Calculated properties

Crystal, Symmetry, System, Method, Remark, Result
"tetragonal Hf0.5Zr0.5O2:Mg,Ta (P42/nmc, 3.12% Mg and 6.25% Ta relative to all cations)", -, "cell and ions relaxed to zero stress, single Zr15Hf14Ta2MgO64 SQS cell", HSE06, "not checked against measurements; the tetragonal cell is distorted, and is tetragonal only on average", smallest pseudocubic lattice constant 5.068 Å; length of the middle pseudocubic axis 5.070 Å; pseudocubic long-axis length 5.202 Å
Si2CN4, Aea2, Co on Si's site, HSE06, this method missed its lab check on levels, "PL FWHM (300 K, electron capture, initial charge -1) 0.71 eV"
α-cristobalite SiO2(101) with a single-silanol density of 4.9 nm⁻², -, "band of the rock of CH3 bonded to C (mixed with the skeletal bend at O bonded to two Al and C; skeletal bend at Al bonded to C and three O; the 5th highest in wavenumber of 5 such; 3 modes per cell) at the reacting site after the step O-SiMe3* + [AlMe2(OiPr)]2 → O-Al2Me3(OiPr)2* + SiMe4 (earlier: SiMe3(NMe2) binds at O-H and loses NMe2 as HNMe2), 1.6 nm² per periodic cell", PBEsol, "not checked against measurements; the product may have lower forms; less sure, as it couples to atoms that were held", IIR per cell (E ⊥ surface) 29 km/mol
CH3CH2OH* → CH2CH2OH* + H* on Ru(0001) precovered with 1.3 dmpd nm⁻², -, "1.59 nm² cell, dmpd: 2,4-dimethylpentadienyl", RPBE//rev-vdW-DF2, -, reverse activation energy relative to the separately adsorbed products 0.77 eV
polar Pca2₁ HfO2 containing Sr on 6.25% of cation sites together with compensating O-site vacancies on 3.12% of O sites, -, "epitaxially strained to the (001) plane of the polar phase at +2% biaxial strain, in its own lowest-energy orientation, single Hf30Sr2O62 SQS", LDA, not checked against measurements, relative energy (polar Pca2_1 film = 0) -18.6 meV per formula unit
"atomic N adsorbed on hydroxylated MgO(111), with 13.1 bridging OH per nm²", -, "coverage 1.09 per nm², reacted: NH (with H from the surface, on O)", ωB97M-V//r2SCAN+rVV10, not checked against measurements; other products may be lower, reactive adsorption energy E_ads vs. gas-phase adsorbate (more negative = stronger binding) -2.03 eV
otherwise clean pseudomorphic Si0.5Ge0.5(001)-2×1 on Si (−2.0% in-plane strain), -, "reaction Ge2H5* → GeH2* + GeH3* (decomposition of an adsorbed fragment; the group's GeH3 moves to a surface Si atom that is three or more bonds from its site, and its Ge atom bonds to a surface Ge atom that is two bonds from its site) at the two atoms of one dimer (Si-Ge2H5 and Si-H), in-plane supercell area 2.36 nm²", r2SCAN+rVV10, a bare dimer is flat rather than buckled in some state; one random arrangement of the alloy; other bonds change too; the surface rearranged as it relaxed, "ZPVE correction to the barrier height, referenced to the path's starting point -0.07 eV"
amorphous oxide with a metal composition of In:Ga:Zn = 1:3:2, -, "O atom (of a hydroxyl; neighbours Ga at 1.91 Å (which has 5 O), Zn at 2.07 Å (5 O); H at 0.971 Å; 0.97 Å from the defect) at interstitial H (charge +1; as a hydroxyl; nearest metals Ga at 2.3 Å, Ga at 2.4 Å, Zn at 2.5 Å, Zn at 2.9 Å and Ga at 3.1 Å)", LAK with a full core hole on r2SCAN geometries, such values missed their lab check; a learned potential made the glass; includes a lasting rearrangement of the glass, O K-edge NEXAFS onset shift referenced to the same atom without the defect 1.50 eV; defect-induced shift of the same atom's O K-edge absorption centroid 1.02 eV